Crystal & Space group & System & Theory & Remark & Result \\
\hline
4H-Ge & - & (0001) plane strained biaxially by -4.5% & DFT-PBE & - & energy relative to the unstrained structure 50.60 meV atom⁻¹; average in-plane stress (tensile positive) -8.152 GPa \\
monoclinic NbMo$_3$C$_2$N$_2$ & Pm, No. 6 & (010) plane strained biaxially by -2.4% & PET-MAD-S 1.6 (machine-learned potential) & - & energy relative to the unstrained structure 25.35 meV atom⁻¹; average in-plane stress (tensile positive) -16.42 GPa \\
cubic BaSnO$_3$ & Pm-3m, No. 221 & -1% [111] uniaxial strain & vdW-DF2 & - & energy relative to the unstrained structure 0.937 meV atom⁻¹; applied uniaxial stress (σ > 0 for tension) -1.958 GPa \\
orthorhombic Mg$_3$ZnO$_4$ & Cmmm, No. 65 & (001) plane strained biaxially by -2% & MACE-MPA-0 (machine-learned potential) & - & energy relative to the unstrained structure 8.421 meV atom⁻¹; average in-plane stress (tensile positive) -7.074 GPa \\
tetragonal Ni$_2$PCl & P-4m2, No. 115 & (110) plane strained biaxially by +0.8% & PET-OMat-S (machine-learned potential) & - & energy relative to the unstrained structure 0.662 meV atom⁻¹; average in-plane stress (tensile positive) 0.852 GPa \\
AlB2-type LuSi$_2$ & - & (0001) plane strained biaxially by +1% & MACE-MPA-0 (machine-learned potential) & - & energy relative to the unstrained structure 2.035 meV atom⁻¹; average in-plane stress (tensile positive) 1.792 GPa \\
LaLuO3 & P3m1 & -2% biaxial strain in the (0001) plane & PET-OMat-S (machine-learned potential) & - & energy relative to the unstrained structure 9.849 meV atom⁻¹; average in-plane stress (tensile positive) -5.592 GPa \\
trigonal Pt$_3$In$_5$Al & P3m1, No. 156 & -1.5% [0001] uniaxial strain & MACE-MPA-0 (machine-learned potential) & - & energy relative to the unstrained structure 1.267 meV atom⁻¹; applied uniaxial stress (σ > 0 for tension) -1.249 GPa \\
In8As5Sb3 & Pm & +3% biaxial strain in the (100) plane, other dimensions held & PET-OMat-S (machine-learned potential) & - & energy relative to the unstrained structure 17.35 meV atom⁻¹; average in-plane stress (tensile positive) 2.668 GPa \\
orthorhombic BaSrZr$_2$O$_6$ & Imm2, No. 44 & +1.2% [001] uniaxial strain & rigid-ion Morse (force field) & - & energy relative to the unstrained structure 1.467 meV atom⁻¹; applied uniaxial stress (σ > 0 for tension) 2.704 GPa \\
cubic ZrCoBi & F-43m, No. 216 & -1.5% [110] uniaxial strain & PET-OMAD-S (machine-learned potential) & - & energy relative to the unstrained structure 1.982 meV atom⁻¹; applied uniaxial stress (σ > 0 for tension) -2.241 GPa \\
tetragonal Sr$_2$TiSnO$_6$ & I4/m, No. 87 & +1.6% strain along the [001] axis, no transverse cell relaxation & rigid-ion Morse (force field) & doubtful & energy relative to the unstrained structure 2.544 meV atom⁻¹; applied uniaxial stress (σ > 0 for tension) 3.872 GPa \\
monoclinic ZrTiSi$_2$ & P2$_1$/m, No. 11 & (001) plane strained biaxially by -0.8% & MACE-MPA-0 (machine-learned potential) & - & energy relative to the unstrained structure 1.751 meV atom⁻¹; average in-plane stress (tensile positive) -2.152 GPa \\
CaF2-type CoSi$_2$ & - & (111) plane strained biaxially by -0.5% & GFN1-xTB (tight binding) & - & energy relative to the unstrained structure 0.447 meV atom⁻¹; average in-plane stress (tensile positive) -1.154 GPa \\
GeSb$_2$S$_4$ & - & sheet, uniaxial strain of -1.2% in the sheet plane, transverse to the shortest primitive vector & rev-vdW-DF2 & - & energy relative to the unstrained structure 0.818 meV atom⁻¹; uniaxial stress (tension positive) -1.104 N/m \\
monoclinic Li$_2$Ga$_2$Se$_3$S & Cm, No. 8 & (001) plane strained biaxially by +1% & DFT-PBEsol & - & energy relative to the unstrained structure 0.624 meV atom⁻¹; average in-plane stress (tensile positive) 0.509 GPa \\
orthorhombic Cs$_2$Au$_2$Br$_5$Cl & Fmm2, No. 42 & (001) plane strained biaxially by +1.5% & DFT-PBE & - & energy relative to the unstrained structure 0.859 meV atom⁻¹; average in-plane stress (tensile positive) 0.281 GPa \\
tetragonal Co$_2$GaAl & P4/mmm, No. 123 & +2% [110] uniaxial strain & PET-OMat-S (machine-learned potential) & - & energy relative to the unstrained structure 3.224 meV atom⁻¹; applied uniaxial stress (σ > 0 for tension) 4.455 GPa \\
hexagonal TiMoN$_2$ & P6$_3$/mmc, No. 194 & (0001) plane strained biaxially by +1% & PET-OMAD-S (machine-learned potential) & - & energy relative to the unstrained structure 3.651 meV atom⁻¹; average in-plane stress (tensile positive) 5.983 GPa \\
rhombohedral ScInN$_2$ & R-3m, No. 166 & (0001) plane strained biaxially by -0.8% & DFT-PBEsol & - & energy relative to the unstrained structure 2.128 meV atom⁻¹; average in-plane stress (tensile positive) -3.650 GPa \\
SiGe & P63/mmc & +2.4% uniaxial strain along [11-20] & DFT-PBEsol & - & energy relative to the unstrained structure 5.302 meV atom⁻¹; applied uniaxial stress (σ > 0 for tension) 3.294 GPa \\
cinnabar-type HgSe & - & (10-10) plane strained biaxially by +3% & DFT-PBEsol & - & energy relative to the unstrained structure 6.472 meV atom⁻¹; average in-plane stress (tensile positive) 1.250 GPa \\
FeB-type TiSi & Pnma & +1.5% uniaxial strain along [100] & PET-MAD-S 1.6 (machine-learned potential) & - & energy relative to the unstrained structure 1.750 meV atom⁻¹; applied uniaxial stress (σ > 0 for tension) 2.561 GPa \\
rhombohedral Mg$_4$SiGe & R-3m, No. 166 & +1.6% (0001) biaxial strain, out-of-plane dimension fixed & DFT-PBE & - & energy relative to the unstrained structure 4.367 meV atom⁻¹; average in-plane stress (tensile positive) 1.981 GPa \\